{"compound": "Rb3NiH6", "space_group": "Fm-3m", "method": "DFT (PBEsol)", "density of states N(E) averaged over approximately EF ± 0.2 eV [states/eV per atom]": 0.318, "GH [GPa]": 10.75, "VRH-averaged elastic modulus E [GPa]": 27.44, "elastic stiffness coefficient c11 [GPa]": 35.00, "elastic stiffness coefficient c12 [GPa]": 13.08, "elastic stiffness coefficient c44 [GPa]": 10.62}
{"compound": "V3Ag", "space_group": "Pm-3m", "method": "r2SCAN+rVV10", "density of states N(E) averaged over approximately EF ± 0.2 eV [states/eV per atom]": 1.625, "⟨vF⟩ [10⁵ m/s]": 2.412}
{"compound": "CuLi₇", "space_group": "Cmmm", "system": "+1.5% [010]/[100] shear strain", "method": "HISS", "density of states N(E) averaged over approximately EF ± 0.2 eV [states/eV per atom]": 0.367, "elastic strain energy [meV per atom]": 0.185, "stress in shear [GPa]": 0.186}
{"compound": "Nb₄Ti", "space_group": "C2/m", "method": "DFT (PBEsol)", "density of states N(E) averaged over approximately EF ± 0.2 eV [states/eV per atom]": 1.466, "GH [GPa]": 37.53, "VRH-averaged elastic modulus E [GPa]": 104.8, "νH": 0.396, "longitudinal sound speed in the polycrystalline material [km s⁻¹]": 5.207, "isotropic aggregate VS [km s⁻¹]": 2.158}
{"compound": "ReCoS₄", "space_group": "Cmmm", "method": "DFT (r2SCAN)", "density of states N(E) averaged over approximately EF ± 0.2 eV [states/eV per atom]": 0.761}
{"compound": "AgFeTaO₆", "space_group": "P312", "system": "cell parameters taken from TaRuAgO₆", "method": "rMS-RPBEl", "density of states N(E) averaged over approximately EF ± 0.2 eV [states/eV per atom]": 0.384, "spin polarization P close to the Fermi level [%]": 29.36, "largest atomic spin magnetic moment [μB]": 2.376}
{"compound": "FeMnS3", "space_group": "P21/m", "method": "DFT (r2SCAN)", "density of states N(E) averaged over approximately EF ± 0.2 eV [states/eV per atom]": 0.492, "spin polarization P close to the Fermi level [%]": -44.19, "largest atomic spin magnetic moment [μB]": 2.799}
{"compound": "Nb₃TiCN₃", "space_group": "P3m1", "system": "biaxial ε∥ = +1.6%, (0001) plane", "method": "r2SCAN+rVV10", "density of states N(E) averaged over approximately EF ± 0.2 eV [states/eV per atom]": 0.414}
{"compound": "Sn₄AuCo₂", "space_group": "R-3m", "system": "pressure: 10 GPa", "method": "OFR2", "density of states N(E) averaged over approximately EF ± 0.2 eV [states/eV per atom]": 0.453}
{"compound": "MoWNb", "space_group": "C2/m", "method": "DFT (PBEsol)", "remark": "doubtful: the average over energy may be far from the value at the Fermi level itself, and can even change the other way", "density of states N(E) averaged over approximately EF ± 0.2 eV [states/eV per atom]": 0.486}
{"compound": "Mn₄C₃O", "space_group": "R-3m", "method": "DFT (PBEsol)", "density of states N(E) averaged over approximately EF ± 0.2 eV [states/eV per atom]": 0.510, "spin polarization P close to the Fermi level [%]": -31.61, "largest atomic spin magnetic moment [μB]": 2.228}
{"compound": "PdNiMg₄Ge₂", "space_group": "P-6m2", "method": "DFT (PBEsol)", "density of states N(E) averaged over approximately EF ± 0.2 eV [states/eV per atom]": 0.300}
{"compound": "Nb₂Se₃", "space_group": "P2₁/m", "system": "+3% [001]/[010] shear strain", "method": "GFN1-xTB (tight binding)", "density of states N(E) averaged over approximately EF ± 0.2 eV [states/eV per atom]": 0.994, "elastic strain energy [meV per atom]": 1.746, "stress in shear [GPa]": 1.030}
{"compound": "Ga₃Zn₄CuY₂", "space_group": "P-4m2", "method": "DFT (r2SCAN)", "density of states N(E) averaged over approximately EF ± 0.2 eV [states/eV per atom]": 0.308}
{"compound": "RuRh4Ni5", "space_group": "P3m1", "method": "r2SCAN-L", "density of states N(E) averaged over approximately EF ± 0.2 eV [states/eV per atom]": 1.591, "spin polarization P close to the Fermi level [%]": -36.80, "largest atomic spin magnetic moment [μB]": 0.795}
{"compound": "Al₂Co₃Fe", "space_group": "P4/mmm", "system": "+1% strain along the [001] axis, no transverse cell relaxation", "method": "DFT (r2SCAN)", "density of states N(E) averaged over approximately EF ± 0.2 eV [states/eV per atom]": 0.258, "spin polarization P close to the Fermi level [%]": 12.82, "largest atomic spin magnetic moment [μB]": 3.130}
{"compound": "W₅Al₂", "space_group": "R-3m", "method": "WC", "density of states N(E) averaged over approximately EF ± 0.2 eV [states/eV per atom]": 0.764}
{"compound": "In₂Pd", "space_group": "I4/mcm", "method": "DFT (r2SCAN)", "remark": "doubtful", "density of states N(E) averaged over approximately EF ± 0.2 eV [states/eV per atom]": 0.353}
{"compound": "Cd4HgSe5", "space_group": "I4/mmm", "method": "DFT (r2SCAN)", "density of states N(E) averaged over approximately EF ± 0.2 eV [states/eV per atom]": 0.254}
{"compound": "Pt₆TiHg", "space_group": "P4/mmm", "method": "hybrid DFT (HSE06)", "density of states N(E) averaged over approximately EF ± 0.2 eV [states/eV per atom]": 0.485}
{"compound": "Ag₂BaGe₂", "space_group": "I4/mmm", "system": "[100] axis strained uniaxially by +2.4%", "method": "LDA (VWN)", "density of states N(E) averaged over approximately EF ± 0.2 eV [states/eV per atom]": 0.379}
{"compound": "CoRhMnGe", "space_group": "F-43m", "system": "[111] axis strained uniaxially by +2%", "method": "DFT (PBEsol)", "density of states N(E) averaged over approximately EF ± 0.2 eV [states/eV per atom]": 0.280, "⟨vF⟩ [10⁵ m/s]": 5.833, "spin polarization P close to the Fermi level [%]": 87.20, "largest atomic spin magnetic moment [μB]": 3.333, "magnetocrystalline anisotropy energy (positive for an easy axis) [meV per atom]": 0.017, "K_MCA (> 0 for an easy axis) [MJ/m³]": 0.210}
{"compound": "Al₂Cu₂Pd₂TiZr", "space_group": "P-4m2", "system": "[001] axis strained uniaxially by +2.25%", "method": "DFT (PBEsol)", "density of states N(E) averaged over approximately EF ± 0.2 eV [states/eV per atom]": 0.459, "elastic strain energy [meV per atom]": 1.593, "σ (uniaxial, tension positive) [GPa]": 1.452}
{"compound": "PtB", "space_group": "Cmcm", "method": "DFT (PBEsol)", "density of states N(E) averaged over approximately EF ± 0.2 eV [states/eV per atom]": 0.328, "⟨vF⟩ [10⁵ m/s]": 5.855}